DFT results

* Mo$_3$VSe$_8$ in Pmm2, #25, substitutional sulfur impurity at the selenium site (site 2 of 4), dopant: S, 12.5%: GFN1-xTB (tight binding) (remark: doubtful: it relaxed to a cell whose proportions differ from the given one's by over 8%) DOS within ~0.4 eV of E$_F$ 0.568 states/eV per atom
* CdSb$_2$ in P$\bar{3}$m1, #164, (0001)-oriented surface, 21.9 Å thick: sX-LDA work function Φ 5.3 eV
* Al2GeO5 in Cmcm, (001) surface, 4.7 Å film: PBEsol+D3 (remark: doubtful: it includes the strain energy of another functional's geometry) E$_{surf}$ 2.1 J m-2
* Cs$_2$TaSBr$_5$ in I4mm, #107, substitutional chlorine impurity at the bromine site (site 2 of 2), substituted fraction x = 1/20: r2SCAN a-axis length 7.530 Å, lattice parameter c 11.12 Å, mean distance between the dopant and the closest atom 2.393 Å, atomic volume change ΔΩ/Ω$_0$ -0.363 %
* As$_{14}$Au$_2$Te$_{19}$ in P1, #1, dopants far apart: r2SCAN calculated E$_{LUMO}$ − E$_{HOMO}$ 0.000 eV
* La$_8$SnSb$_3$Te$_4$ in R$\bar{3}$m, #166, neutral interstitial boron atom, 32-atom cell, μ$_i$ = μ$_i$(pure element): r2SCAN ΔE$_f$ 2.2 eV
* Zr2Ta2MoC5 in C2/m, neutral C vacancy (next to 3 Mo and 3 Zr), 30-atom cell: HSE03 DOS within ~0.4 eV of E$_F$ 0.295 states/eV per atom
* Rb$_2$SnAs$_2$ in Ibam, #72, substitutional germanium impurity at the arsenic site, substituted fraction x = 1/12: HSE06 substitution energy 1.4 eV